Calculations on tetragonal tantalum gallium silicide Ta4GaSi (P4/mcc) with r²SCAN yield a net magnetic moment of 0.00 μB/atom. With r²SCAN, we obtain for Ti4VGe3 (P-31m) a bulk modulus of 145 GPa.